DFT results

Compound & System & Theory & Remark & Result \\
\hline
W(110) (clean surface) & Cl atom (bonded to 3 W of the surface) of the adsorbed product of the step SiH2Cl2 → SiH2Cl* + Cl*, coverage = 0.88/nm2 & r²SCAN ΔSCF on r²SCAN+rVV10 geometries & not checked against measurements; the product may have lower forms & Cl 2p3/2 binding energy shift relative to Cl bonded to Si in gas-phase SiH$_{2}$Cl$_{2}$ (work function of the adsorbate-free surface added) -1.91 eV; Cl 2p3/2 initial-state shift vs. Si-bound Cl in SiH$_{2}$Cl$_{2}$(g), adsorbate-free surface work function added 1.56 eV; final-state effect on the Cl 2p3/2 core-electron binding energy shift from Cl bonded to Si in gaseous SiH$_{2}$Cl$_{2}$, with energy scales aligned by adding the adsorbate-free surface's work function -3.47 eV \\
the reaction CHCCHCHC* → CCHCHC* + CH* on Al-terminated θ-CuAl2(001) & - & RPBE//rev-vdW-DF2 & the surface itself rearranges & forward barrier E$_{a}$,fwd, referenced to the adsorbed reactant 1.75 eV \\